DFT results

Compound, Symmetry, System, Method, Remark, Formation energy [eV per atom]
Bi1 In1 Mg1, "F4̄3m, No. 216", -, SG4, -, -0.1
Fe2 Pd5, "C2/c, No. 15", -, HSE06, doubtful: it includes the strain energy of another functional's geometry, -0.3
Ge2 Hf1 Ni2 Si2 Zr3, "Cm, No. 8", -, PBEsol, -, -0.9
Cd1 I3 Li1, "C2/m, No. 12", "freestanding sheet, 1-layer", r2SCAN+D3(BJ), -, -1.1